the strontium hafnium titanium oxide Sr3HfTiO7 [I4mm] (+0.75% (110) biaxial strain) was studied in SevenNet-0 (machine-learned potential), where its total energy per atom referenced to zero strain equals 1.220 meV/atom and its average in-plane stress (σ_xx + σ_yy)/2 (tensile > 0) equals 1.820 GPa.

Ag3PSe4 [Pmn21] (+1.5% (001) biaxial strain) was studied in r2SCAN, where its total energy per atom referenced to zero strain equals 2.563 meV/atom and its average in-plane stress (σ_xx + σ_yy)/2 (tensile > 0) equals 1.151 GPa.